Computed values

compound & symmetry & case & functional & DOS near E$_{F}$ (about ±0.2 eV) [states/eV per atom] \\
\hline
Ti$_{3}$Sn(100) surface & I4/mmm & 8.0 Å film & WC & 1.246 \\
Rh$_{3}$In(100) surface & I4/mmm & 5.9 Å film & HSE06 & 0.746 \\